r²SCAN run on Y2Ni2Ga3 (C2/m, #12) finished: mean atomic volume = 17.5 A^3/atom
HSE run on Ru4CoAu4 (I4/mmm, #139), (100) biaxial strain, ε = -1.2% finished: net magnetic moment μ = 0.89 μ_B/atom
r2SCAN+rVV10 run on W2CoPt2Ni (P4mm, #99), at the lattice parameters of Fe2CoPt2Ni finished: theoretical band gap = 0.00 eV
LC-ωPBE run on α-SnS, under biaxial strain of +1.6% in the (001) plane, other dimensions fixed finished: theoretical band gap = 5.67 eV [experiment: unstrained SnS (orthorhombic, Pnma): band gap = 1.08 eV]
MACE-MPA-0 (machine-learned potential) run on Ni2AgCuAl6 (P3m1, #156) finished: bulk modulus B_0 = 112 GPa
MN12-SX run on Ca2Al2Te5 (P-3m1, #164) finished: theoretical band gap = 1.39 eV
r²SCAN run on LaZn4Ga2 (Cmmm, #65) finished: a = 4.238 Å, unit cell dimension b = 14.11 Å, c-axis length = 4.210 Å, mass density = 7.125 g/cm³, mean distance to the closest neighbouring atom = 2.639 Å, shortest La–neighbor distance in the first coordination shell = 3.242 Å
PET-OMat-S+D3(BJ) (machine-learned potential) run on C2H3P (Cmc21, #36), under 4.5 GPa (remark: doubtful: it relaxed to a cell whose proportions differ from the given one's by over 8%) finished: lowest ω_opt(Γ) (< 0 if imaginary) = 106.0 cm⁻¹
HSE run on AgSbTe2 (Cmmm) finished: density of states within about 0.2 eV of the Fermi energy = 0.242 states/eV per atom
LMBJ run on SrTaH7 (P21/m, #11), under 3 GPa (remark: doubtful) finished: effective mass of electrons = 2.15 m0
BLYP run on Ag12In3Bi (Im-3m, #229), uniaxial [001] strain of -1.2% finished: theoretical band gap = 0.00 eV
GGA-PBEsol run on Nb3PbC (Cmcm, #63) finished: mean atomic volume = 16.6 A^3/atom
vdW-DF-C09 run on RbLiHfF6 (P312, #149) finished: lowest ω_opt(Γ) (< 0 if imaginary) = 59.29 cm⁻¹
AM05 run on In2Ga2PSb3 (P4mm) (remark: doubtful: it includes the strain energy of another functional's geometry) finished: ΔE_f = 0.10 eV/atom
GGA-PBEsol run on KAlSe2 (C2/c, #15) finished: effective mass of electrons = 0.25 m0
HSE run on Pb2SnZr3O9 (Cmmm, #65) finished: theoretical smallest direct gap = 3.175 eV, median ħω of optical transitions = 6.832 eV
MVS run on HfTaSnTe6 (P3m1, #156), uniaxial [11-20] strain of +3% finished: density of states within about 0.2 eV of the Fermi energy = 0.311 states/eV per atom
SCAN run on ZrIrCuIn (F-43m, #216) (remark: doubtful: it includes the strain energy of another functional's geometry) finished: ΔE_f = -0.55 eV/atom
LDA run on NaLiBeGeSe4 (I-4, #82), uniaxial [001] strain of +1% finished: effective mass of electrons = 0.60 m0
LAK run on ordered In0.8Al0.2As0.4Sb0.6 (Imm2, #44) finished: effective mass of electrons = 0.04 m0
r²SCAN run on LaHfNO2 (Pmma, #51) finished: mass density = 8.623 g/cm³, mean distance to the closest neighbouring atom = 2.149 Å, a = 5.924 Å, unit cell dimension b = 3.973 Å, c-axis length = 5.947 Å, average distance from the Hf site to its 6 nearest neighbors = 2.077 Å
HSE run on LaAuAl (C2/m) finished: mean atomic volume = 25.4 A^3/atom
PET-OMat-S (machine-learned potential) run on AlBiSe (Pnma, #62) (remark: without LO-TO splitting) finished: highest optical phonon frequency at Γ = 332 cm⁻¹
r²SCAN run on ilmenite-type ZnGeO3 finished: mean atomic volume = 9.9 A^3/atom
HSE run on Ti2Mn2Ir2GaSi (C222, #21), parallel spins finished: net magnetic moment μ = 0.12 μ_B/atom
r²SCAN run on Cd2HgS3 (Imm2, #44) finished: ΔE_f = -0.59 eV/atom
optB88-vdW run on V3Se4Te2 (P3m1) finished: net magnetic moment μ = 0.31 μ_B/atom
PET-OMAD-S (machine-learned potential) run on ZnInSiN3 (Cc) finished: lowest ω_opt(Γ) (< 0 if imaginary) = 109.7 cm⁻¹
PET-OMat-S (machine-learned potential) run on Ru2CuAl (P4/mmm, #123) finished: G_H = 83.65 GPa, polycrystalline Young's modulus (Hill) = 220.5 GPa, C11 = 361.1 GPa, C12 = 68.99 GPa, C13 = 176.1 GPa, C33 = 250.1 GPa
SevenNet-l3i5 (machine-learned potential) run on Ag2Zn2F7 (C2/m, #12) (remark: doubtful: it relaxed to a cell whose proportions differ from the given one's by over 8%) finished: lowest ω_opt(Γ) (< 0 if imaginary) = 42.87 cm⁻¹
r2SCAN-L run on GaAl2S3 (C2/m) (remark: doubtful: it includes the strain energy of another functional's geometry) finished: ΔE_f = -0.92 eV/atom
HSE run on InB6Sb7 (R3, #146) finished: theoretical smallest direct gap = 2.196 eV, orientationally averaged effective hole mass (harmonic average) = 0.199 m0